According to BLYP, Hg_In (site 3 of 6) in a sheet of In6Ga2TeSe7 (substituted fraction x = 1/12) has an E_vac − E_VBM of 5.32 eV. At the HISS level, a freestanding sheet of ordered In0.5Ga0.5Te (P-3m1) (3-layer) (remark: doubtful) shows an E_vac − E_VBM of 5.55 eV. According to r2SCAN meta-GGA, a Ba2MgF6(100) slab (I4/mmm) (film thickness 6.0 Å) has an E_vac − E_VBM of 7.94 eV. At the vdW-DF2 level, the (100) surface of In2GaAs2Sb (I-4m2) (8.6 Å film) shows an E_vac − E_VBM of 4.82 eV. At the revTPSS level, a silicon(001) slab (P21/m) (15.7 Å thick hydrogen-passivated film) shows an E_vac − E_VBM of 4.29 eV. At the HSE06 hybrid DFT level, a ZrPbO4(100) slab (I41md) (film thickness 10.4 Å) shows an E_vac − E_VBM of 7.99 eV. At the HSE12 level, a silver sulfite(001) slab (P21/c) (film thickness 9.4 Å) shows an E_vac − E_VBM of 6.94 eV. According to optB88-vdW, a freestanding sheet of HgGaTeI (P3m1) (2-layer) (remark: doubtful) has an E_vac − E_VBM of 5.04 eV. At the r2SCAN meta-GGA level, a thallium manganese chloride(001) slab (Pnma) (film thickness 14.4 Å) shows an E_vac − E_VBM of 5.98 eV. According to HSE06+D3, a freestanding sheet of HfPt3Se8 (C2/m) (2-layer) has an E_vac − E_VBM of 5.76 eV. At the r2SCAN meta-GGA level, the (100) surface of SrLaGaO4 (I4mm) (5.8 Å film) shows an E_vac − E_VBM of 4.43 eV. At the PBEsol+D3(BJ) level, a LaAuS2(010) slab (C2/m) (film thickness 11.5 Å) shows an E_vac − E_VBM of 4.81 eV. According to sX-LDA, a Ba2CaS3(100) slab (Immm) (film thickness 8.6 Å) has an E_vac − E_VBM of 4.56 eV. At the vdW-DF3-opt1 level, a sheet of HfPt2S6 (R-3) (1 layer) shows an E_vac − E_VBM of 6.30 eV. According to HSEsol, the (110) surface of M-YTaO4 (C2/c) (14.2 Å film) has an E_vac − E_VBM of 6.31 eV. At the HSE06 hybrid DFT level, a Ga2AlSb3(10-10) slab (P63mc) (film thickness 7.5 Å) shows an E_vac − E_VBM of 5.04 eV. At the r2SCAN+rVV10 level, a neutral O vacancy (next to 1 Co and 2 Mn) in a sheet of Mn2CoO6 (27-atom cell) (remark: not the ground state; doubtful) shows an E_vac − E_VBM of 7.45 eV. At the r2SCAN+D3(BJ) level, a freestanding sheet of Bi2Sb4S3Te6 (Cm) (2-layer) (remark: doubtful) shows an E_vac − E_VBM of 5.16 eV. At the HSE06 hybrid DFT level, a SrSnS2(010) slab (P21/m) (film thickness 8.3 Å) shows an E_vac − E_VBM of 4.79 eV. At the HSE06 hybrid DFT level, a bismuth indate(11-20) slab (R3c) (film thickness 11.7 Å) shows an E_vac − E_VBM of 6.80 eV. According to HSEsol+SOC, the (11-20) surface of CdHg2Zn2S5 (R3m) (6.0 Å film) has an E_vac − E_VBM of 6.48 eV. According to r2SCAN meta-GGA, a strontium orthosilicate(010) slab (Fddd) (film thickness 12.7 Å) has an E_vac − E_VBM of 5.01 eV. According to WC, a cadmium cyanamide(110) slab (I-42d) (film thickness 13.8 Å) has an E_vac − E_VBM of 5.93 eV. At the HSE06 hybrid DFT level, the (010) surface of HfTiSi2O8 (Immm) (9.4 Å film) shows an E_vac − E_VBM of 8.57 eV.